{"compound": "monoclinic C6H15BrN2O4", "space_group": "P21", "method": "r2SCAN+rVV10", "K/G": 3.06, "vl [km/s]": 3.59, "transverse acoustic velocity [km/s]": 1.71, "average acoustic velocity [km/s]": 1.93, "Debye characteristic temperature [K]": 273, "lower limit of lattice thermal conductivity [W/(m K)]": 0.88}
{"compound": "rhombohedral strontium bismuth sulfide (SrBi2S4)", "space_group": "R-3m", "method": "HSE", "calculated smallest direct band-gap energy Eg,dir [eV]": 1.76, "calculated band-gap energy (incl. SOC) [eV]": 1.10, "calculated SOC-corrected minimum direct gap [eV]": 1.10}
{"compound": "tetragonal Pd-Ag-Au compound Pd3AgAu12", "space_group": "P4/mmm", "method": "r²SCAN", "imaginary part of the interband dielectric function at 3 eV": 8.5, "imaginary part of the interband dielectric function at 5 eV": 5.0}
{"compound": "hexagonal dysprosium iron antimonide (Dy6FeSb2)", "space_group": "P-62m", "method": "r2SCAN+rVV10", "average interband contribution to Im(ε) in the 800–2500 nm range": 30}
{"compound": "trigonal TlVSbI6", "space_group": "P312", "method": "HSE", "calculated smallest direct band-gap energy Eg,dir [eV]": 2.55, "calculated band-gap energy (incl. SOC) [eV]": 2.19}
{"compound": "CsK2Np3S8", "space_group": "Pc", "method": "r2SCAN+rVV10", "Vzz at the Cs nucleus [×10²¹ V/m²]": -11.8, "EFG asymmetry (Cs)": 0.11, "absolute value of the nuclear quadrupole coupling constant of cesium [MHz]": 0.979, "highest pure quadrupole resonance frequency of cesium [MHz]": 0.209}
{"compound": "tetragonal Hf-Zr-Cu compound HfZr4Cu", "space_group": "P4/mmm", "method": "r²SCAN", "volume [Å^3/atom]": 21.1}
{"compound": "SbAsP2", "space_group": "Cm", "method": "r2SCAN+rVV10 shifted to the HSE06 gap", "RI at 589 nm (vibration direction 4° from a)": 4.28, "refractive index at 589 nm nearly normal to the ab plane": 4.91, "refractive index along the b axis at 589 nm": 5.15}